At the DFT-r2SCAN level, monoclinic ErNaO2 [#15] shows a ρ of 7.03 g/cm3.